Calculated properties

formula; symmetry; case; method; remark; result
GeBiSbTe4; R3m, No. 160; sheet, 1-layer-thick film; rev-vdW-DF2; doubtful; CBM depth below vacuum 4.45 eV
ScTaO4 (scandium tantalate); Cmmm, No. 65; neutral antisite scandium on the tantalum sublattice, supercell size: 24 atoms; WC; doubtful: the moment doesn't fit the electron count, so bands are partly filled on this k-mesh; "total spin magnetic moment of the cell 0.625 μ_B; maximum local spin moment 0.103 μ_B"
ordered Hf0.5Zr0.5Se2; C2/m, No. 12; sheet, 2 layers thick; PET-OMat-S+D3(BJ) (machine-learned potential); -; cleavage energy E_cl 0.46 J/m²
RbGeCl3; P21/m; (100) surface, 16.4 Å film; PET-OMAD-S (machine-learned potential); -; surface energy 0.11 J/m²